Simulation summary

When a C atom (in C5H5; bonded to H and 2 C) of reacted MgCp2 (split into C5H5Mg (on Cu) and C5H5 (on Cu)) on bare (111)-oriented copper surface (areal coverage of 1.14 per square nanometer) is calculated with r2SCAN on r2SCAN+rVV10 geometries (remark: other products may be lower), the Q_Bader of C (ground state) is -0.17 e, the q_Bader(C) with the core hole (hole charge included) is -1.23 e and the Bader electrons gained by the adsorbate upon core-hole creation (overestimates the charge transfer) is 0.67. When Si–Cl bond cleavage in SiCl3-Cl by F⁻ in aqueous solution (extra explicit waters: 3, etchant: 1 M, mechanism: associative) is calculated with r2SCAN-D4/SMD//B3LYP-D4 (remark: this method missed its lab check; the change with temperature is unreliable; rough, as its top isn't a saddle), the log₁₀(k_TST/s⁻¹) per bond (80 °C, [etchant] = 1 M) is 5.5. We ran r2SCAN+rVV10 on the reaction Si-C + NH3 → Si-NH2 + H-C of one molecule with one Si-C bond in SiBCN glass (H atomic fraction 8%, model stoichiometry Si28B24N54C8H10) (a single typical 1.81 Å bond between the attacked Si (bound to 2 N, 2 C) and the leaving C (bound to 2 B, 2 Si, angles to the bond 81°, 104°, 132°)) (remark: the glass is a bond-switching model; other bonds change too; this glass's gap and easiest reactions may be those of defects; the attacked bond doesn't fully break) and found that its zero-point energy (ZPE) contribution to the transition state energy, referenced to the isolated molecule and the empty glass is 0.01 eV and its ZPE correction to the reaction energy (from the gas-phase molecule and pristine glass) is 0.09 eV. We ran r²SCAN on a Zn atom (neighbours O at 1.89, 1.90, 2.11 and 2.26 Å; nearest metal Zn at 2.85 Å; 3.63 Å from the defect) at interstitial H (charge +1; as a hydroxyl; nearest metals Zn at 2.1 Å, Zn at 2.4 Å, In at 2.6 Å, In at 2.7 Å and Zn at 2.7 Å) in amorphous In-Zn oxide (In:Zn = 1:3) (remark: such values missed their lab check; a learned potential made the glass; includes a lasting rearrangement of the glass; the sign means little, as η is near 1) and found that its C_Q(⁶⁷Zn) is 38.6 MHz and its asymmetry ηQ of the quadrupole coupling tensor is 0.99. When the Al adatom on the CsCl-type RuAl(100) surface with Al termination (unreconstructed, termination with the lowest surface energy) is calculated with r²SCAN (remark: not checked against measurements; uses lower magnetic states in which it wasn't relaxed), the 300 °C effective formation energy referred to the bulk crystal at stoichiometry is 2.19 eV. We ran rev-vdW-DF2 on cyclo[C(CC)CCCHCHCH] adsorbed on Ru(10-15) and found that its nearest surface Ru distance from adsorbate C is 2.01 angstrom and its longest C-C bond length in the adsorbate is 1.47 angstrom. When dissociative electron ionisation of an isolated SiHBr2 molecule into SiHBr⁺, atomic bromine and 2 outgoing electrons is calculated with CCSD(T)//ωB97X-D3(BJ) (remark: not checked against measurements), the minimum energy thermochemically required for the reaction at 0 K is 11.59 eV. When one Ar atom in a-Al3O3N (guest in the most stable position of one cell, its centre 2.14 Å from the nearest atom of the empty glass, nearest guest–host pair Ar–Al at 2.49 Å) is calculated with PBE0-D3(BJ) on r2SCAN+rVV10 geometries (remark: not checked against measurements; a learned potential made the glass; bonds of the glass change), the ΔE_sol (free gas → dissolved state, negative if exothermic) is 2.22 eV. When a surface Ti atom (bonded to 5 N, and to F of the adsorbate; 0.1 Å above the adsorbate-free surface's top heavy atom; one of 4 alike) beside reacted SF6 (split into F2S (with no bond to the surface) and 4 × F (on Ti)) on clean TiN(100) surface (areal coverage of 0.86 per square nanometer) is calculated with RPBE ΔSCF on r2SCAN+rVV10 geometries (remark: its lab check passed, but had no case like this; its calibration, in a metal, may not carry over; other products may be lower), the Ti 2p3/2 binding energy (referenced to the Fermi level, calibrated to one measured line) is 455.58 eV. We ran r²SCAN on CaPd2Si2 in I4/mmm (r2SCAN structure) and found that its vF (Fermi-surface average) is 6.48 ×10⁵ m/s. When the gallium-boron pair (Ga_Si–B_Si) in Si (charge -1, spin 1/2, about C3v symmetry, nucleus: Si with 4 Si at 2.36 Å, 6.47 Å from the atom with the most spin, mean of 3 alike) is calculated with HSE (remark: probably depends on the cell's size; the isotropic part lacks core polarization), the ²⁹Si HFC Axx (principal value of smallest magnitude) is -0.68 MHz, the intermediate-magnitude principal value of the ²⁹Si hyperfine tensor is -0.70 MHz and the largest-magnitude principal value of the ²⁹Si hyperfine tensor is -5.88 MHz. When CF2I⁻ formation by electron attachment to gas-phase CHF2I with loss of a neutral hydrogen atom is calculated with B2GP-PLYP-D3(BJ)//ωB97X-D3(BJ) (remark: not checked against measurements), the minimum energy thermochemically required for the reaction at 0 K is 1.71 eV.